* SrCdBi2 (I4/mmm): r2SCAN+rVV10 mean interband ε2 from 800 to 2500 nm 6.3
* Ti4InGeC2 (P-6m2): r2SCAN permittivity at 633 nm (ε1) 4.1, permittivity at 633 nm (ε2) 19
* Mg3Pd2Zn9 (Immm): r2SCAN plasma frequency 5.86 eV, rms Fermi velocity 8.03 ×10⁵ m/s, resistivity times mean free path 12.6 ×10⁻¹⁶ Ω m², lowest plasma frequency 5.03 eV, highest plasma frequency 6.75 eV, resistivity times mean free path along best axis 10.1 ×10⁻¹⁶ Ω m²
* LaAg5Al2 (Immm): r2SCAN plasma frequency 5.01 eV, rms Fermi velocity 6.78 ×10⁵ m/s, resistivity times mean free path 14.0 ×10⁻¹⁶ Ω m², lowest plasma frequency 4.48 eV, highest plasma frequency 5.76 eV, resistivity times mean free path along best axis 10.8 ×10⁻¹⁶ Ω m²
* C2H4CuN8O2 (P-1): r2SCAN+rVV10 shear modulus 15.7 GPa, Young's modulus 41.6 GPa, Poisson ratio 0.32, density 2.45 g/cm³, hydrostatic bulk modulus 29.9 GPa, universal anisotropy index 3.6
* La2Au3Sb (Fmmm): r2SCAN resistivity times mean free path along worst axis 39.5 ×10⁻¹⁶ Ω m²
* Ag4Au (C2/m): r2SCAN elastic constant (C46) 10.6 GPa
* BaPdPtAl5 (Imm2): r2SCAN plasma frequency 4.68 eV, rms Fermi velocity 7.60 ×10⁵ m/s, resistivity times mean free path 18.4 ×10⁻¹⁶ Ω m², lowest plasma frequency 3.82 eV, highest plasma frequency 5.67 eV, resistivity times mean free path along best axis 13.0 ×10⁻¹⁶ Ω m²
* MgCrAs2O7 (P21/c): r2SCAN+U mean electron mass 0.47 electron masses
* SrSnV2O8 (C2/c): r2SCAN mean electron mass 3.10 electron masses
* YPd8Au2 (C2/m): r2SCAN energy of formation -0.37 eV per atom
* Sr2Ag2BiP (P3m1): HSE06 calculated band gap 0.00 eV
* Sc3ZrZn4 (P4/mmm): r2SCAN reflectance (450 nm) 48 %, reflectance (550 nm) 51 %, reflectance (633 nm) 51 %, reflectance (650 nm) 51 %
* AuNb2S6 (C2/m): r2SCAN+rVV10 width of hyperbolic range 0.20 eV, mean interband ε2 from 800 to 2500 nm 9.8
* Ag3Au4In2 (C2/m): r2SCAN elastic constant (C11) 145 GPa, elastic constant (C12) 108 GPa, elastic constant (C13) 91.9 GPa, elastic constant (C22) 133 GPa, elastic constant (C23) 97.4 GPa, elastic constant (C33) 146 GPa
* Ba2BiV3O11 (P21/c): r2SCAN mean Bader basin volume (Ba) 24.4 Å³, mean Bader basin volume (Bi) 18.1 Å³, mean Bader basin volume (V) 7.5 Å³, mean Bader basin volume (O) 16.0 Å³
* HfNbRh6 (P4/mmm): r2SCAN mean interband ε2 from 800 to 2500 nm 39
* FrTlS4 (P1): HSE06 calculated band gap 2.15 eV
* PdPt9Al2 (P4/mmm): r2SCAN resistivity times mean free path along worst axis 13.5 ×10⁻¹⁶ Ω m²
* Cs6HBr2Cl3 (C2/m): r2SCAN+rVV10 energy of formation -1.86 eV per atom
* Y2Ag2TeSe3 (Cm): r2SCAN+rVV10 mean electron mass 0.49 electron masses
* Ba2Au2In (C2/c): r2SCAN interband ε2 (3 eV) 4.4, interband ε2 (5 eV) 6.1
* (NH4)2InF5 (C2/c): r2SCAN+rVV10 electrons per atom (filled shells, In 5p) 0.5, band centre from the valence band top (filled shells, In 5p) -2.04 eV, electrons per atom (filled shells, F 2p) 5.7, band centre from the valence band top (filled shells, F 2p) -0.98 eV
* K2BiGaI6 (R3): r2SCAN+rVV10 nearest neighbours (Bi–I) 3.07 Å, nearest neighbours (Ga–I) 3.11 Å, nearest neighbours (K–I) 3.50 Å